one H2 molecule on free-standing monolayer 1H-WSe2 with two Se vacancies, one in each face and as close as they can be | RPBE-D3(0) on r2SCAN+rVV10 geometries (remark: r2SCAN+rVV10 missed its lab check on the few such cases measured; the gas bonds to the opening on its way, and may stay there; the molecule splits and forms again on the way; the molecule can also react with the sheet; partly strain, at r2SCAN+rVV10's lattice constant) | saddle-point energy for passage through the sheet, referenced to the gas phase 1.02 eV | translocation barrier measured from the physisorption minimum 1.14 eV
one CH4 molecule on free-standing monolayer h-BN with a six-atom hole (one ring) whose 6 rim atoms each carry one H | RPBE-D3(0) on r2SCAN+rVV10 geometries (remark: r2SCAN+rVV10 missed its lab check on the few such cases measured; partly strain, at r2SCAN+rVV10's lattice constant) | saddle-point energy for passage through the sheet, referenced to the gas phase 1.68 eV | barrier to pass through the sheet from its deepest physisorption well 1.82 eV
one He atom on free-standing graphene with a ten-atom hole (two fused rings) whose 8 rim atoms each carry one H | rev-vdW-DF2 on r2SCAN+rVV10 geometries (remark: r2SCAN+rVV10 missed its lab check on the few such cases measured; partly strain, at r2SCAN+rVV10's lattice constant) | saddle-point energy for passage through the sheet, referenced to the gas phase 0.094 eV | translocation barrier measured from the physisorption minimum 0.116 eV
free-standing graphene sheet with a six-atom vacancy (one ring), N substituted at its 6 edge sites and one CO molecule on top | rev-vdW-DF2 on r2SCAN+rVV10 geometries (remark: r2SCAN+rVV10 missed its lab check on the few such cases measured; one such state, which may not be the lowest) | energy relative to the free gas (chemisorbed) 0.13 eV